Simulation summary

When the Rh-F pair (Rh on Cu's site and F on Cu's site) in Cu (Fm-3m) (108-site supercell, 4.02 Å apart, on lattice sites 3.57 Å apart, sharing no host neighbours) is calculated with PBEsol on rescaled r²SCAN geometries (remark: the same calculation in r2SCAN missed its lab check on indium's pairs in Cu and Ag), the E_bind (> 0 attractive, < 0 repulsive) is 0.005 eV.
We ran PBEsol on rescaled r²SCAN geometries on the N-N pair (interstitial N) in Co (Fm-3m) (108-site supercell, 4.31 Å apart, sharing no host neighbours, each N beside 6 Co) (remark: not checked against measurements) and found that its E_bind (> 0 attractive, < 0 repulsive) is -0.066 eV.
We ran RPBE on rescaled r²SCAN geometries on the Si-N pair (Si on Ru's site and interstitial N) in Ru (P63/mmc) (96-site supercell, 4.50 Å apart, sharing 1 host neighbour, N beside 6 Ru) (remark: not checked against measurements; the interaction reaches far, so further shells and periodic images may matter) and found that its E_bind (> 0 attractive, < 0 repulsive) is 0.092 eV.
We ran DFT (r2SCAN) on the H-N pair (interstitial H and interstitial N) in Rh (Fm-3m) (108-site supercell, 2.80 Å apart, sharing 2 host neighbours, H beside 6 Rh, N beside 6 Rh) (remark: not checked against measurements) and found that its E_bind (> 0 attractive, < 0 repulsive) is -0.032 eV.
We ran PBEsol on rescaled r²SCAN geometries on the O_i–S_Mo defect pair in molybdenum (Im-3m) (supercell of 108 sites, d_pair = 2.39 Å, no host neighbors in common, CN(O–Mo) = 5) (remark: not checked against measurements; the interaction reaches far, so further shells and periodic images may matter) and found that its E_bind (> 0 attractive, < 0 repulsive) is 1.684 eV.
When one Pb atom on free-standing monolayer 1T-SnS2 with two S vacancies, one in each face and as close as they can be is calculated with r²SCAN+rVV10 (remark: this method missed its lab check), the binding energy at the most stable site, relative to the free atom (positive = bound) is 3.37 eV, the energy at the penetration transition state, referenced to the free atom is -1.31 eV, the energy at the most stable site relative to bulk Pb is -0.27 eV, the E_TS for penetration vs. bulk Pb is 1.79 eV, the lowest-energy-site energy with respect to an adatom on the pristine monolayer is -1.14 eV and the energy of the penetration transition state referenced to the adatom on the pristine sheet is 0.92 eV.
When the defect pair of interstitial hydrogen and off-center carbon substituting for nickel in nickel monosilicide (Pnma) (MnP-type structure, 96-site supercell, separation 2.71 Å, 1 shared host neighbour, C with 4 Si and 1 Ni neighbours, H with 3 Ni and 2 Si neighbours) is calculated with RPBE on rescaled r²SCAN geometries (remark: not checked against measurements; may include binding to the vacancy beside C; the interaction reaches far, so further shells and periodic images may matter), the E_bind (> 0 attractive, < 0 repulsive) is 0.063 eV.
We ran RPBE-D3(0) on r²SCAN+rVV10 geometries on one Cl atom on free-standing graphene with a 21.8° tilt boundary of pentagons and heptagons (remark: barely checked against measurements; a lower site may be missing) and found that its binding energy at the most stable site (relative to the free atom, positive if bound) is 1.06 eV, its energy relative to ½ Cl₂, at its deepest site is 0.24 eV and its change in adsorption energy from the pristine sheet to the deepest site, negative if more strongly bound is -0.07 eV.
We ran HSE06+rVV10 on r²SCAN+rVV10 geometries on single Zr atom on freestanding 1T-ZrS₂ monolayer with one S vacancy in the top S layer (remark: the same calculation in r2SCAN+rVV10 missed its lab check) and found that its binding energy at the most stable site, relative to the free atom (positive = bound) is 6.37 eV, its energy at the penetration transition state, referenced to the free atom is -3.92 eV, its lowest-energy-site energy with respect to an adatom on the pristine monolayer is -0.80 eV and its energy of the penetration transition state referenced to the adatom on the pristine sheet is 1.65 eV.
We ran DFT (r2SCAN) on the Cl_Ni–O_Ni pair (with O off-center) in nickel monoaluminide (Pm-3m) (CsCl-type structure, 108-site supercell) (remark: not checked against measurements; may include binding to the vacancy beside O; the two sharing one site, which wasn't tried, may be lower; the interaction reaches far, so further shells and periodic images may matter) and found that its binding energy E_b in the most energetically favorable arrangement identified (positive values indicate attraction) is 0.684 eV.